Computed values

r2SCAN with HSE06's shift run on non-crystalline Nb–Ti–Hf–O (12.2 at.% Nb, 10.6 at.% Ti, 8.5 at.% Hf and 68.7 at.% O) (remark: a learned potential made the glass) finished: calculated Tauc gap = 4.119 eV, n at 633 nm = 2.225
r2SCAN+rVV10 run on non-crystalline SiB2C17 (ρ = 3.046 g/cm³) (remark: a learned potential made the glass; this method failed its lab check; its conductivities tend to be low) finished: AF thermal conductivity at room temperature = 1.95 W/m·K, thermal diffusivity D at room temperature = 0.901 mm²/s
r2SCAN+rVV10 run on non-crystalline Al–Hf–O–N (20.9 at.% Al, 16.4 at.% Hf, 59.5 at.% O and 3.1 at.% N) (remark: a learned potential made the glass; this method failed its lab check; its conductivities tend to be low) finished: AF thermal conductivity at room temperature = 0.882 W/m·K, thermal diffusivity D at room temperature = 0.353 mm²/s
r2SCAN+rVV10 run on amorphous B51N41H8 at 2.849 g/cm³ (remark: a learned potential made the glass; this method failed its lab check; its conductivities tend to be low) finished: AF thermal conductivity at room temperature = 1.99 W/m·K, thermal diffusivity D at room temperature = 0.832 mm²/s
r2SCAN+rVV10 run on non-crystalline SiB7.5N4 (ρ = 2.116 g/cm³) (remark: a learned potential made the glass) finished: pressure (p) = -3.3 GPa
r2SCAN with HSE06's shift run on amorphous As26Ge6In6Se62 (remark: a learned potential made the glass) finished: n at 1550 nm = 2.795
HSE06 run on non-crystalline WO3, As incorporated on the W site, mean of the individual site values (remark: this method failed its lab check; a learned potential made the glass; often metastable) finished: (-1/-2) CTL above the VBM = 3.61 eV, (-1/-2) CTL below the CBM = 0.16 eV
HSE06 run on amorphous HfSiO4, N on O's site, mean over sites (remark: this method missed its lab check; a learned potential made the glass) finished: vertical transition level (0 → -1) relative to the valence band maximum = 3.85 eV, energy separation from the vertical 0 → -1 level up to the conduction band edge = 2.09 eV, vertical transition level (-1 → 0) relative to the valence band maximum = 0.77 eV, energy separation from the vertical -1 → 0 level up to the conduction band edge = 5.17 eV